First-principles data

AlB2-type ScB2 (P6/mmm), W substituting for Sc, 1 in 8 by DFT (PBEsol) => average DOS within approximately ±0.4 eV of the Fermi level 0.224 states/eV per atom